Simulation summary

| Compound | System | Functional | Remark | Barrier for the same area of wall without the defect [eV] |
|---|---|---|---|---|
| W-on-Ti substitution at the (101) wall between head-to-tail 90° domains in tetragonal PbTiO3 | DW area 89 Å² per defect, defect charge state +2, frac. coords. (0.5, 0.5, 0.5) in the nonpolar parent cell | PBEsol on r²SCAN+rVV10 geometries | not checked against measurements; a lower bound | 0.047 |
| La(Hf) substitutional point defect at the 180° domain wall with (010) wall plane in FE orthorhombic Pca2_1 HfO2 | tetragonal pattern kept, polar layers in register, +1% biaxial strain transverse to the polar axis, charge -1, defect at (0, 0, 0) (non-polar parent cell), 1 defect per 53 Å² of wall, path with O staying inside its cation tetrahedron | PBEsol on r²SCAN+rVV10 geometries | not checked against measurements | 0.288 |